First-principles data

crystal  space group  case  theory  remark  result
Pt2Ni5  R-3m  spins alternating (11-20) planes  GGA-PBEsol  -  highest spin magnetic moment among all atomic sites 0.005 μB; relative energy E_rel (FM-initialized state taken as zero) 52.33 meV per Ni atom
Li2AgMnO3  P42/mnm  -  PBE+U  -  highest spin magnetic moment among all atomic sites 3.710 μB
Nb3Co3Ge2Si  P-62m  -  DFT-LDA  doubtful  highest spin magnetic moment among all atomic sites 0.002 μB
pyrochlore Y2Mn2O7  -  spins alternating (001) planes  LDA+U  -  highest spin magnetic moment among all atomic sites 2.943 μB
NiVAsO6  Cc  -  r2SCAN+rVV10  -  highest spin magnetic moment among all atomic sites 1.622 μB
CaVS3  P4mm  spins ferromagnetic  GGA-PBEsol  -  highest spin magnetic moment among all atomic sites 0.957 μB
MnCoAs  P4/nmm  +2% biaxial strain in the (001) plane  GGA-PBEsol  -  highest spin magnetic moment among all atomic sites 3.017 μB; elastic strain energy 8.364 meV/atom; mean in-plane normal stress in the tension-positive convention 5.160 GPa
RuFeAl2  P4/mmm  -  r2SCAN meta-GGA  doubtful  highest spin magnetic moment among all atomic sites 2.055 μB